Simulation summary

formula  case  theory  remark  initial-state ΔBE(O 1s) vs. the O mean in the defect-free film [eV]  initial-state chemical shift of the O 1s XPS binding energy from the same atom's defect-free value [eV]
non-crystalline In-Zn oxide of metal composition In:Zn = 1:3  O atom (bonded to 1 In and 3 Zn; 3.74 Å from the defect) at interstitial H (charge -1; as H on metal; nearest metals Zn at 1.6 Å, Zn at 1.7 Å, Zn at 2.6 Å, Zn at 2.6 Å and Zn at 2.8 Å)  r2SCAN meta-GGA  not checked against measurements; a learned potential made the glass; usually not the lowest form at this charge; includes a lasting rearrangement of the glass; without the cell's charged background, about 0.2 eV higher per unit of positive charge; with the core hole its sign may differ  -0.10  -0.14